{"formula": "La₂RhPdGe₄(110) surface", "sg": "#38", "case": "7.7 Å thick", "xc": "PBEsol", "surface energy γ [J/m^2]": 1.28}
{"formula": "Bi₃SeS₃(010) surface", "sg": "#11", "case": "5.7 Å thick", "xc": "HSE06", "remark": "doubtful: it includes the strain energy of another functional's geometry", "surface energy γ [J/m^2]": 0.28}
{"formula": "Ta₂Ge(100) surface", "sg": "#62", "case": "6.8 Å thick", "xc": "PBEsol", "surface energy γ [J/m^2]": 3.10}
{"formula": "D019 Ti₃Al(101̄1) surface", "case": "16.8 Å thick", "xc": "HISS", "surface energy γ [J/m^2]": 2.38}
{"formula": "barite-type TlO₄Cl(001) surface", "case": "11.2 Å thick", "xc": "optB86b-vdW", "remark": "doubtful: it includes the strain energy of another functional's geometry", "surface energy γ [J/m^2]": 0.20}
{"formula": "MoN₂(112̄0) surface", "sg": "#187", "case": "8.7 Å thick", "xc": "PBEsol", "surface energy γ [J/m^2]": 3.33}
{"formula": "Hf₄AlP(100) surface", "sg": "#97", "case": "13.1 Å thick", "xc": "MACE-MPA-0 (machine-learned potential)", "surface energy γ [J/m^2]": 2.04}
{"formula": "PtSeTe", "sg": "P21/m", "case": "(001) surface, 13.6 Å film", "xc": "HSE06", "remark": "doubtful: it includes the strain energy of another functional's geometry", "surface energy γ [J/m^2]": 0.72}
{"formula": "ScRu₂Bi(110) surface", "sg": "#225", "case": "9.1 Å thick", "xc": "LDA", "remark": "doubtful: it includes the strain energy of another functional's geometry", "surface energy γ [J/m^2]": 1.87}
{"formula": "Hf₂Mo₃Ge₄(100) surface", "sg": "#14", "case": "12.8 Å thick", "xc": "vdW-DF2", "remark": "doubtful: it includes the strain energy of another functional's geometry", "surface energy γ [J/m^2]": 1.02}
{"formula": "Pb₄CdTe₅(100) surface", "sg": "#12", "case": "11.6 Å thick", "xc": "r2SCAN-L", "remark": "doubtful: it includes the strain energy of another functional's geometry", "surface energy γ [J/m^2]": 0.38}
{"formula": "Ti₂CoAl(112̄0) surface", "sg": "#160", "case": "8.5 Å thick", "xc": "LDA", "remark": "doubtful: it includes the strain energy of another functional's geometry", "surface energy γ [J/m^2]": 1.93}
{"formula": "La2Cu2O5", "sg": "Pbam", "case": "(010) surface, 5.2 Å film", "xc": "r2SCAN+D3(BJ)", "surface energy γ [J/m^2]": 0.97}
{"formula": "CaMgCu(100) surface", "sg": "#57", "case": "17.1 Å thick", "xc": "MACE-MPA-0 (machine-learned potential)", "surface energy γ [J/m^2]": 0.55}
{"formula": "Ru2PtAl3", "sg": "P4/mmm", "case": "(101) surface, 11.4 Å film", "xc": "PET-OMat-S (machine-learned potential)", "surface energy γ [J/m^2]": 2.28}
{"formula": "BaRuP(101) surface", "sg": "#129", "case": "11.2 Å thick", "xc": "PBEsol", "surface energy γ [J/m^2]": 0.99}
{"formula": "SrMgAgAl₂(010) surface", "sg": "#44", "case": "6.8 Å thick", "xc": "r2SCAN", "surface energy γ [J/m^2]": 0.92}
{"formula": "In₅PAs₃Sb(010) surface", "sg": "#44", "case": "8.7 Å thick", "xc": "HSEsol", "remark": "doubtful: it includes the strain energy of another functional's geometry", "surface energy γ [J/m^2]": 0.57}
{"formula": "Hf₂TiSiC₄(112̄0) surface", "sg": "#156", "case": "8.5 Å thick", "xc": "HSE06", "surface energy γ [J/m^2]": 1.61}
{"formula": "ScMnSi(001) surface", "sg": "#129", "case": "13.3 Å thick", "xc": "MACE-MPA-0 (machine-learned potential)", "surface energy γ [J/m^2]": 0.93}
{"formula": "ZnSe(010) surface", "sg": "#59", "case": "12.3 Å thick", "xc": "PBEsol", "surface energy γ [J/m^2]": 0.22, "lab value": "ZnSe (F-43m): surface energy = 0.6 J/m² ((110) face, fracture energy, fracture experiments)"}
{"formula": "PdNiSn₄(101) surface", "sg": "#123", "case": "14.6 Å thick", "xc": "PBEsol", "surface energy γ [J/m^2]": 0.68}
{"formula": "CuSn2", "sg": "Pnma", "case": "(001) surface, 17.6 Å film", "xc": "r2SCAN", "surface energy γ [J/m^2]": 0.38}
{"formula": "Sr2CdTeO6", "sg": "C2/m", "case": "(010) surface, 5.7 Å film", "xc": "SevenNet-0+D3(BJ) (machine-learned potential)", "surface energy γ [J/m^2]": 1.13}